CuGePSe [R3m, No. 160] was studied in r2SCAN, where its atomic volume equals 20.3 Å3/atom. Pt4AlGa3Ge4 [P-43m] was studied in CHGNet 0.3.0 (machine-learned potential), where its atomic volume equals 18.2 Å3/atom. Within HSEsol, Pt3YP [P4mm, No. 99] ((001) in-plane biaxial strain of -2%) is found to have an atomic volume of 16.4 Å3/atom. Pb5S3Se2 [R-3m, No. 166] was studied in HSE06, where its atomic volume equals 27.7 Å3/atom.